Computed values

In₃GaSe₃S in P3m1 | PBE+D3(BJ) | average volume per atom 27.3 Å³/atom